{"formula": "dissociation of adsorbed C2H6 into 2 adsorbed CH3 on Si-terminated HfSi(210) (b < c < a setting)", "xc": "harmonic transition-state theory on r2SCAN+rVV10//rev-vdW-DF2", "remark": "the same calculation in rev-vdW-DF2 missed its lab check on barriers", "log10 of the forward rate coefficient in s⁻¹ at 200 °C": -15.5, "log10 of the forward rate coefficient in s⁻¹ at 300 °C": -10.7, "log10 of the forward rate coefficient in s⁻¹ at 400 °C": -7.3, "lg(k_rev/s⁻¹) at 300 °C, site-normalised, unit coverages": -4.3, "log10 of the reactive sticking probability at 300 °C": -21.6}
{"formula": "an adatom of Al on free-standing monolayer GaS", "xc": "dielectric-dependent range-separated hybrid r2SCAN", "most stable charge state for E_F at midgap [e]": 1, "highest stable charge state [e]": 1, "minimum stable defect charge q_min [e]": -1}
{"formula": "gaseous WFCl", "case": "name: chlorofluorotungsten", "xc": "ωB97X-D3(BJ)", "remark": "a ground state's spin is unsure", "Hirshfeld charge on W [e]": 0.29, "Hirshfeld charge on F [e]": -0.18, "Hirshfeld charge on Cl [e]": -0.10, "Hirshfeld atomic spin population of tungsten": 2.02, "Hirshfeld atomic spin population of fluorine": -0.01, "Hirshfeld atomic spin population of chlorine": -0.01}
{"formula": "HBr adsorbed on hydroxylated β-Ga2O3(010), with 5.8 terminal OH and 5.8 bridging OH per nm²", "case": "coverage 0.73 per nm², reacted: split into Br (on Ga) and H (on O), 1 Br-H bond opened", "xc": "ωB97M-V//r2SCAN+rVV10", "remark": "not checked against measurements; other products may be lower", "reactive adsorption energy relative to the gas-phase molecule (negative = exothermic) [eV]": -1.49}